Simulation summary

crystal  case  method  result
aqueous [SiO(C3H4O3)(OH)2]²⁻  tetrahedral, singlet, ligand bound by 1 alcohol O; ligand, in any protonation state: L-lactate  B3LYP-D4/C-PCM with no outer waters  bond length from Si to the ligand's alcohol O 1.676 Å; Si–O(oxo) bond distance 1.570 angstrom; Si–O distance to the hydroxido ligand 1.672 angstrom
Si(C4H4O5)(OH)3⁻ (aq)  trigonal bipyramidal, singlet, ligand bound by 1 alcohol O and 1 carboxyl O, protonated at carboxyl O; ligand, in any protonation state: L-malate  B3LYP-D4/C-PCM with no outer waters  bond length from Si to the ligand's alcohol O 1.693 Å; r(Si–O_carboxyl) 1.895 angstrom; smallest Si–O bond length to a hydroxido ligand 1.675 angstrom; longest Si–OH bond 1.724 angstrom